1. MnRuNiAl (F-43m), +1.5% uniaxial strain along [001]: SevenNet-0 (machine-learned potential) strain energy per atom 0.565 meV/atom, σ_uniaxial (tensile > 0) 0.963 GPa
2. ringwoodite (Mg₂SiO₄), +3% (110) biaxial strain, out-of-plane dimension fixed: r²SCAN strain energy per atom 23.04 meV/atom, half-trace of the in-plane stress tensor (compression negative) 12.30 GPa
3. monoclinic InGa₂AlSb₂As₂ (Cm), -3% [001] uniaxial strain: r²SCAN strain energy per atom 7.177 meV/atom, σ_uniaxial (tensile > 0) -2.782 GPa
4. trigonal Ga₆P₂AsSb₃ (P3m1), +3.6% axial strain along [0001] at fixed cross-section: GGA-PBEsol strain energy per atom 12.22 meV/atom, σ_uniaxial (tensile > 0) 4.286 GPa
5. TiIr7 (Fm-3m), -2% biaxial strain in the (001) plane: PET-OMat-S (machine-learned potential) strain energy per atom 20.88 meV/atom, half-trace of the in-plane stress tensor (compression negative) -11.90 GPa
6. tetragonal AgZn₂InO₄ (I4̄2m), -2% [110] uniaxial strain: GGA-PBEsol strain energy per atom 1.244 meV/atom, σ_uniaxial (tensile > 0) -1.457 GPa
7. hexagonal CaSiTeO₆ (P6̄c2), +1.5% [0001] uniaxial strain: r²SCAN strain energy per atom 1.273 meV/atom, σ_uniaxial (tensile > 0) 2.271 GPa
8. monoclinic In₄Al₂NSbAs₄ (Pm), +0.5% [100] uniaxial strain: GGA-PBEsol strain energy per atom 0.152 meV/atom, σ_uniaxial (tensile > 0) 0.391 GPa
9. HfSiO4 (I41/amd), +1% biaxial strain in the (100) plane: r2SCAN+SOC strain energy per atom 3.741 meV/atom, half-trace of the in-plane stress tensor (compression negative) 5.457 GPa
10. orthorhombic tridymite (SiO₂) (C222₁), (100) plane strained biaxially by +2%: r²SCAN strain energy per atom 3.356 meV/atom, half-trace of the in-plane stress tensor (compression negative) 1.752 GPa
11. zinc-blende BP (F-43m), -2% biaxial strain in the (110) plane: GGA-PBEsol strain energy per atom 13.88 meV/atom, half-trace of the in-plane stress tensor (compression negative) -9.396 GPa
12. 3C-SiC (F4̄3m), (111) plane strained biaxially by +1.5%: WC strain energy per atom 8.104 meV/atom, half-trace of the in-plane stress tensor (compression negative) 8.263 GPa
13. trigonal W₃MoS₂Se₆ (P3m1), (0001) plane strained biaxially by +1.5%: rVV10 strain energy per atom 6.167 meV/atom, half-trace of the in-plane stress tensor (compression negative) 3.119 GPa
14. tetragonal LiZnPO₄ (I4̄), -0.5% [100] uniaxial strain: r²SCAN strain energy per atom 0.053 meV/atom, σ_uniaxial (tensile > 0) -0.284 GPa
15. CaCu5-type SrPt₅, (101̄0) plane strained biaxially by -1.2%: CHGNet 0.3.0 (machine-learned potential) strain energy per atom 3.517 meV/atom, half-trace of the in-plane stress tensor (compression negative) -2.419 GPa
16. rhombohedral Pb₄SnSe₂Te₃ (R3m), (0001) plane strained biaxially by -4.5%: GGA-PBEsol strain energy per atom 26.43 meV/atom, half-trace of the in-plane stress tensor (compression negative) -2.974 GPa